First-principles data

trigonal PbAlGeH (P3m1) / DFT (r2SCAN) / density of states N(E) averaged over approximately EF ± 0.4 eV: 0.128 states/eV per atom / highest zone-center phonon frequency of the computed cell: 1418 1/cm
IrPt2Al4 (Cm) / DFT-PBE / density of states N(E) averaged over approximately EF ± 0.4 eV: 0.422 states/eV per atom
hexagonal RbAu₄In₆ (P-6m2), neutral In vacancy (11-fold site), cell size N_atoms = 33 / DFT (r2SCAN) (remark: doubtful) / density of states N(E) averaged over approximately EF ± 0.4 eV: 0.337 states/eV per atom
hexagonal ordered Ta₀.₅Nb₀.₅Co₃ (P-6m2), neutral O interstitial defect, cell size N_atoms = 24 / DFT (LDA) / density of states N(E) averaged over approximately EF ± 0.4 eV: 1.088 states/eV per atom
ZrPtSi2 (Pmn21) / DFT-PBE / density of states N(E) averaged over approximately EF ± 0.4 eV: 0.340 states/eV per atom
monoclinic ordered Zr₀.₂₅Ti₀.₇₅Si (Pm), ε_biaxial = -2.4%, strain plane (100) in the ordered-cell basis / DFT (LDA) / density of states N(E) averaged over approximately EF ± 0.4 eV: 0.385 states/eV per atom
TaWS4 (P-3m1) / r²SCAN+D3(BJ) / density of states N(E) averaged over approximately EF ± 0.4 eV: 0.316 states/eV per atom
Ti2CSn MAX phase (P63/mmc), B substituting for C, under +1.6% of biaxial strain in the (0001) plane (on the ordered crystal's own axes), 25% B / DFT-PBE / density of states N(E) averaged over approximately EF ± 0.4 eV: 0.447 states/eV per atom